Computed values

Calculations on FeSc2Ge2(001) surface (C2/m) (terminated by Sc over Ge) with DFT-r2SCAN yield a surface energy σ of 1.3 J m⁻².